According to LDA, Cs2PdTe2(010) surface in Immm (12.3 Å film) has an ionization potential of 3.70 eV. According to SCAN, a 2D form of Sn3S4Se2 has an ionization potential of 6.53 eV. According to HSE, WAlO4(110) surface in C2/m (4.8 Å film) has an ionization potential of 5.66 eV. At the WC level, MgCdZn4O6(100) surface in C2/m (6.5 Å film) shows an ionization potential of 5.43 eV. At the HISS level, a 2D form of Sb3AsS6 in Pmc21 (2 layers) (remark: doubtful) shows an ionization potential of 6.30 eV. At the HISS level, neutral V(Ge) in a sheet of germanium(II) sulfide (GeS) (32-atom cell) (remark: doubtful) shows an ionization potential of 6.52 eV. At the GGA-PBEsol level, Ca2MgSbBi(010) surface in Cmc21 (8.7 Å film) shows an ionization potential of 3.30 eV. At the LDA level, YHOS(010) surface in P21/m (7.7 Å film) shows an ionization potential of 5.17 eV. At the HISS level, a sheet of Ga4TeSeS2 in Pm (3 layers) (remark: doubtful) shows an ionization potential of 5.62 eV. At the HSE level, ordered InP0.5Sb0.5(010) surface in Ima2 (11.0 Å film) shows an ionization potential of 4.97 eV. According to r²SCAN, the (100) surface of Cd2OSe in Pnma (9.0 Å film) has an ionization potential of 4.92 eV. At the r²SCAN level, Ba2CuP2O8(001) surface in C2/m (13.2 Å film) (remark: not the ground state) shows an ionization potential of 5.44 eV. At the r2SCAN+rVV10 level, ordered Rb0.5K0.5ZnP(11-20) surface in P-3m1 (8.1 Å film) shows an ionization potential of 3.78 eV. According to LDA, a (110)-oriented film of ordered GaP0.5As0.5 (about 10 Å thick, with N for the outermost As) (remark: doubtful: the cells may differ in a second way, such as a distortion that only some of them made, so their differences needn't come from the stated change) has an ionization potential of 4.89 eV. According to TASK, Mg2AgGaS4(100) surface in I-42m (8.5 Å film) has an ionization potential of 6.59 eV. According to GGA-PBEsol, the (11-20) surface of CsScS2 in R3m (17.2 Å film) has an ionization potential of 3.86 eV.